Formula	Space group	System	Functional	¹⁷O principal hyperfine coupling constant (smallest in magnitude) [MHz]	¹⁷O principal hyperfine coupling constant (middle by magnitude) [MHz]	¹⁷O principal hyperfine coupling constant (largest in magnitude) [MHz]	Core correction A_1c to the ¹⁷O Fermi-contact hyperfine coupling [MHz]
monoclinic HfO2	P21/c	Sr on Hf's site next to W on Hf's site, charge -1, spin 1/2, about C1 symmetry, nucleus: O with 1 W at 1.91 Å, 1 Hf at 2.07 Å and 1 Sr at 2.46 Å, 1.91 Å from the atom with the most spin	HSE06	9.84	12.5	-21.5	6.15